Calculated properties

## Bi2O4Pd [P4/ncc], at 600 K
r2SCAN results
upper cut-off frequency enclosing 50% of the integrated spectral thermal conductivity κ(ω) for 100 nm grains: 40 1/cm
upper cut-off frequency enclosing 90% of the integrated spectral thermal conductivity κ(ω) for 100 nm grains: 170 1/cm

## rock-salt ZrC [Fm-3m]
r2SCAN results
square root of the per-axis mean-square displacement (MSD) of Zr at 0 K: 0.030 Å
square root of the per-axis mean-square displacement (MSD) of C at 0 K: 0.053 Å